According to r2SCAN+rVV10, a surface O atom (bonded to Si, and to Hf of the adsorbate; 0.1 Å below the adsorbate-free surface's top heavy atom) beside reacted Hf(OMe)4 (split into C3H9HfO3 (on O) and CH3O (on Si)) on amorphous SiO2 with 4.1 F per nm² (coverage 0.69 per nm²) (remark: one small patch, and a learned potential made the glass; the surface is metastable, as it has a lower form; other products may be lower) has a d_O-Si of 1.58 Å and an oxygen–hafnium bond distance to the adsorbate of 2.00 Å.